a free-standing wurtzite (P6_3mc) ZnO(0001) slab with 6 cation layers (2×2 cell, with 4 × (NH2⁻ added on the positive face and H⁺ added on the negative face) per 36 Å² cell) was studied in r²SCAN+rVV10 (remark: not checked against measurements), where its cation layer 1 effective coordination number (layers numbered from the +P face) equals 3.6, its cation layer 2 effective coordination number (layers numbered from the +P face) equals 4.0, its cation layer 3 effective coordination number (layers numbered from the +P face) equals 4.0, its cation layer 4 effective coordination number (layers numbered from the +P face) equals 4.0, its cation layer 5 effective coordination number (layers numbered from the +P face) equals 4.0 and its cation layer 6 effective coordination number (layers numbered from the +P face) equals 3.1. Within r²SCAN+rVV10, a free-standing (100) film of 6 cation layers cut from antipolar orthorhombic (Pbca) Hf0.5Zr0.5O2 (indexed on a 10.0 × 5.2 × 5.1 Å cell, Hf and Zr in alternate planes, with 3 H2O taken up on each face per 27 Å² cell) (remark: not checked against measurements) is found to have an effective coordination number (ECoN) of cation layer 1, counted from the surface (average of the two surfaces) of 6.8, an effective coordination number (ECoN) of cation layer 2, counted from the surface (average of the two surfaces) of 6.8 and an effective coordination number (ECoN) of cation layer 3, counted from the surface (average of the two surfaces) of 6.9.